| formula | symmetry | method | mixing energy relative to Na<sub>3</sub>TaS<sub>4</sub> and Na<sub>3</sub>TaSe<sub>4</sub> in the I-42m structure [meV per atom] |
|---|---|---|---|
| Na3TaSeS3 | Cm | HISS | 0.150 |